Simulation summary

Formula; Space group; Case; Theory; Remark; Surface energy [J/m²]
monoclinic LiAsSe₂(310); Cc; -; r²SCAN+rVV10; -; 0.34
V7SbO20; P1; (-112) surface; r²SCAN+rVV10; -; 0.51
tetragonal GeO₂(213); I4₁/amd; -; DFT-r2SCAN; -; 1.14
orthorhombic CoAsS(001); Pbca; spin polarisation off; DFT-r2SCAN; -; 0.94
monoclinic Pb₂Ni₃O₈(22-1); C2/m; spin polarisation off; r²SCAN+U; -; 0.94
rhombohedral TlGe₂PTe₄(01-18); R3m; -; DFT-r2SCAN; -; 0.21
cubic In₄AsSe₃(111); Pm-3m; -; DFT-r2SCAN; -; 0.27
hexagonal KZnN(10-11); P6₃/mmc; -; DFT-r2SCAN; -; 0.41
triclinic Cd₂ZnAlSi₂As₅Se(010); P1; -; DFT-r2SCAN; -; 0.59
K2MnV2O7; P-421m; (201) surface; r²SCAN+U; perhaps lowered by a distortion; 0.54
rhombohedral Mg₂PbN(0001); R-3m; -; DFT-r2SCAN; -; 0.61
KCuO2; Pmmm; (021) surface; r²SCAN+U; -; 0.35